Calculated properties

When monoclinic LaYTa2O8 (lanthanum yttrium tantalum oxide) in P2 ([010]–[100] shear strain: +4.5%) is calculated with DFT (PBE), the m_h* (harmonic average over directions) is 2.442 mₑ, the strain energy is 4.805 meV per atom and the tangential stress is 2.542 GPa.